Task: estimate the DFT (r2SCAN) result for Pt₇CaSb₂P₂ in No. 139.
Answer: atomic volume 19 Å3/atom

Q: What does DFT (r2SCAN) give for Al₂La₃Si₄ in No. 12?
A: The atomic volume is 22 Å3/atom.

Task: estimate the r2SCAN+U+rVV10 result for AuMnBr₄ in No. 2.
Answer: atomic volume 28 Å3/atom

Task: estimate the r2SCAN+rVV10 result for C₇H₉CuNO₇P₂ in No. 2.
Answer: atomic volume 9 Å3/atom

Q: What does DFT (r2SCAN) give for Co₅Ti₂SiB₂ in No. 127?
A: The atomic volume is 10 Å3/atom.

Task: estimate the DFT (r2SCAN) result for Al₄GaPt₃La₂ in No. 115.
Answer: atomic volume 20 Å3/atom

Q: What does DFT (r2SCAN) give for Al₃AcSrO₇ in No. 35?
A: The atomic volume is 14 Å3/atom.

Q: What does DFT (r2SCAN) give for SnPt₆Ni in No. 123?
A: The atomic volume is 15 Å3/atom.

Task: estimate the r2SCAN+rVV10 result for C₂₂H₂₈Ag₂N₄O₁₀S₂ in No. 2.
Answer: atomic volume 10 Å3/atom

Q: What does DFT (r2SCAN) give for PtAgO₃ in No. 148?
A: The atomic volume is 13 Å3/atom.

Task: estimate the r2SCAN+rVV10 result for CsBBr₄ in No. 63.
Answer: atomic volume 39 Å3/atom

Q: What does r2SCAN+rVV10 give for CdNaCl₃ in No. 148?
A: The atomic volume is 24 Å3/atom.